Simulation summary

transition-state theory on HSE06-D3(BJ)//r2SCAN+rVV10 predicts that the etch step (*O)3Si(OCH3) + HCl(g) → (*O)3SiCl + CH3OH(g) (HCl replacing OCH3) on α-cristobalite SiO2(101) slab terminated by 4.9 single Si–OH groups per nm² of surface (1.63 nm² cell) (remark: r2SCAN+rVV10 missed its lab check on barriers) has a decadic logarithm of the barrier-crossing frequency per vacant site in s⁻¹ from the gas at 1 Torr and 25 °C of -13.8, a decadic logarithm of the barrier-crossing frequency per vacant site in s⁻¹ from the gas at 1 Torr and 250 °C of -7.2, a decadic logarithm of the barrier-crossing frequency per vacant site in s⁻¹ from the gas at 1 Torr and 600 °C of -3.6, a base-10 logarithm of the first-order rate constant in s⁻¹ for reaction of the adsorbed reactant at 25 °C of -11.1, a base-10 logarithm of the first-order rate constant in s⁻¹ for reaction of the adsorbed reactant at 250 °C of -1.2 and a base-10 logarithm of the first-order rate constant in s⁻¹ for reaction of the adsorbed reactant at 600 °C of 4.1.
transition-state theory on HSE06-D3(BJ)//r2SCAN+rVV10 predicts that the reaction PH3(g) + H* → PH2* + H2(g) (exchange with a surface group; the two bonds swap partners) at a surface Si atom on hydrogen-covered silicon (001)-2×1 surface with its in-plane lattice parameter changed by −1.5% (2.29 nm² cell) (remark: not checked against measurements) has a log10 of the number of barrier crossings per second per free site from the gas at 1 Torr, 400 °C of -11.0, a log10 of the number of barrier crossings per second per free site from the gas at 1 Torr, 600 °C of -7.8, a log10 of the number of barrier crossings per second per free site from the gas at 1 Torr, 800 °C of -5.7, a log10 of the number of barrier crossings per second per free site from the gas at 1 Torr, 1000 °C of -4.2, a log₁₀ of the first-order rate constant for reaction from the adsorbed state, in s⁻¹, at 400 °C of -3.5 and a log₁₀ of the first-order rate constant for reaction from the adsorbed state, in s⁻¹, at 600 °C of 0.1.
transition-state theory on ωB97M-V//r2SCAN+rVV10 gives the reaction GaCl3(g) + H* → GaCl2* + HCl(g) (exchange with a surface group; the two bonds swap partners) at a surface Ge atom next to Ge on Si(001)-(2×1):H (2.36 nm² cell) (remark: not checked against measurements) a log10 of the number of barrier crossings per second per free site from the gas at 1 Torr, 400 °C of -2.8, a log10 of the number of barrier crossings per second per free site from the gas at 1 Torr, 600 °C of -1.6, a log10 of the number of barrier crossings per second per free site from the gas at 1 Torr, 800 °C of -0.7, a log10 of the number of barrier crossings per second per free site from the gas at 1 Torr, 1000 °C of -0.2, a log₁₀ of the first-order rate constant for reaction from the adsorbed state, in s⁻¹, at 400 °C of 3.5 and a log₁₀ of the first-order rate constant for reaction from the adsorbed state, in s⁻¹, at 600 °C of 5.7.